vacancy (CN = 4 site) neighboring Y (HfO2 host, Δμ(O) = −2 eV) | VASP (PBEsol, Makov-Payne) | depth of the first electron 1.66 eV | relaxation energy of the first electron 1.04 eV | optical depth of the first electron 2.70 eV
fourfold vacancy beside Sn in ZrO2 at Δμ(O) = −2 eV | VASP (HSE06 single points, Freysoldt) | depth of the first electron 2.02 eV | relaxation energy of the first electron 1.81 eV | correlation energy U -0.717 eV
vacancy (CN = 4 site) neighboring Sn and Sc (Y2O3 host, Δμ(O) = −4 eV) | HSE | depth of the first electron 3.08 eV | optical depth of the first electron 4.63 eV